First-principles data

crystal  space group  method  modulus of rigidity [GPa]  tensile modulus [GPa]  lateral contraction ratio ν  ρ$_{calc}$ [g cm⁻³]  modulus of hydrostatic compression [GPa]  universal anisotropy index A^U  measured
rhombohedral CuGaSn  #166  r2SCAN meta-GGA  23.5  64.1  0.37  7.36  79.3  0.03  -
triclinic Na$_{7}$In$_{3}$Se$_{8}$  #2  r2SCAN+rVV10  12.7  32.7  0.29  4.07  24.6  0.91  -
trigonal Ti$_{8}$Sn$_{4}$ON$_{3}$  #164  r2SCAN meta-GGA  64.2  166  0.29  6.57  129  0.76  -
Ti4WIr  P-3m1  r2SCAN meta-GGA  65.4  175  0.34  9.99  179  0.15  -
2-manganese tetraphosphide  #2  r2SCAN meta-GGA  125  291  0.16  4.10  144  0.34  density 4.065 g/cm³ (triclinic 2-layer (2L), 298 K, X-ray density)
cubic Sr$_{4}$Al$_{6}$O$_{12}$Se  #217  r2SCAN meta-GGA  34.6  91.8  0.33  3.21  88.0  0.34  -
hexagonal FePt$_{3}$O$_{8}$  #186  r2SCAN meta-GGA  63.0  162  0.29  9.09  114  0.69  -
monoclinic BaZnMn$_{2}$F$_{8}$  #10  r2SCAN+U  17.0  46.2  0.36  4.44  48.2  8.8  -